DFT results

According to PBEsol+DMFT, AuCrS2 in No. 166 (under biaxial strain of +2% in the (10-10) plane) has a maximum long-time d-shell magnetic moment in the paramagnetic phase of 3.136 Bohr magnetons and a maximum equal-time d-shell moment of 3.342 Bohr magnetons.
At the MACE-MPA-0+D3(BJ) (machine-learned potential) level, Ca$_2$CO$_4$ in Pnma shows a V/N of 12.3 Å³ per atom.
At the r²SCAN level, ZrPd$_4$Pt$_4$ in Cm shows a D(E) averaged from about 0.4 eV below to about 0.4 eV above E$_F$ of 0.833 states/eV per atom, a highest zone-center phonon frequency of the computed cell of 199.2 1/cm and a ΔE$_{mix}$ vs. I4/mmm ZrPt$_8$ and I4/mmm ZrPd$_8$ of -23.50 meV atom⁻¹.
According to PET-OMAD-S (machine-learned potential), Nb$_4$Ta$_3$Mo$_2$ in P-3m1 has a G$_H$ of 37.46 GPa, a Young's modulus E in the Hill approximation of 105.0 GPa, a second-order elastic constant C$_{11}$ of 223.4 GPa, a second-order elastic constant C$_{12}$ of 151.8 GPa, a second-order elastic constant C$_{13}$ of 155.9 GPa and a second-order elastic constant C$_{33}$ of 227.5 GPa.